Task: estimate the DFT (r2SCAN) result for Ti3ScN5 (Cm).
Answer: net magnetic moment 0.00 μB/atom

Q: What does DFT (r2SCAN) give for Fe2Ni3Te2O12 (R3)?
A: The net magnetic moment is 0.42 μB/atom.

Q: What does DFT (r2SCAN) give for gamma-lithium orthophosphate?
A: The net magnetic moment is 0.00 μB/atom.

Q: What does r2SCAN+U give for Pb3FeO5H (P63)?
A: The net magnetic moment is 0.00 μB/atom.

Q: What does r2SCAN+U give for CrK2F4 (I4/mmm)?
A: The net magnetic moment is 0.00 μB/atom.

Task: estimate the DFT (r2SCAN) result for T′-Pr2CuO4 (I4/mmm) (remark: 4f moments left out).
Answer: net magnetic moment 0.00 μB/atom

Q: What does DFT (r2SCAN) give for CoFeTaSi (F-43m)?
A: The net magnetic moment is 0.50 μB/atom.

Q: What does r2SCAN+rVV10 give for Sc2YRbSe5 (P21/m)?
A: The net magnetic moment is 0.00 μB/atom.